HfPtS4 in P2/m by rev-vdW-DF2 -> bulk modulus 41 GPa
HfSi5N8 in Pm by GFN1-xTB (tight binding) -> bulk modulus 163 GPa
SnZn2Se2Te in P-3m1 by SevenNet-l3i5 (machine-learned potential) -> bulk modulus 54 GPa
TaW in Cmmm by DFT-PBE -> bulk modulus 247 GPa
Cd5HgTe6 in P3m1 by PET-OMat-S (machine-learned potential) -> bulk modulus 34 GPa
LiPdCd2 in Fm-3m, at 5 GPa by PET-MAD-S 1.6 (machine-learned potential) -> bulk modulus 100 GPa
In4GaAl2Sb7 in R3m by MACE-MPA-0 (machine-learned potential) -> bulk modulus 44 GPa
Hf3PtS8 in P2/m by SevenNet-l3i5+D3(BJ) (machine-learned potential) -> bulk modulus 47 GPa
Bi4AsO4I in C2/m by SevenNet-0 (machine-learned potential) -> bulk modulus 41 GPa
antiperovskite Ca3PbO by optB88-vdW -> bulk modulus 57 GPa
rock salt BaSe in Fm-3m by PET-OMat-S (machine-learned potential) -> bulk modulus 35 GPa [expt.: bulk modulus = 41.5 GPa]
ordered Ge0.3Si0.7 in Imm2 by GFN1-xTB (tight binding) -> bulk modulus 80 GPa
cubic PbZrO3 in Pm-3m by MACE-MPA-0 (machine-learned potential) -> bulk modulus 160 GPa [expt.: PbZrO3 (orthorhombic (I), Pbam): bulk modulus = 154 GPa (Birch-Murnaghan fit with K' fixed at 4, high-pressure X-ray diffraction)]
ordered ZnS0.5Se0.5 in P-4m2 by revPBE+D3(BJ) -> bulk modulus 73 GPa
Ge5C3 in P-43m by BLYP -> bulk modulus 99 GPa
TiLi2Al in Fm-3m by DFT-PBEsol -> bulk modulus 62 GPa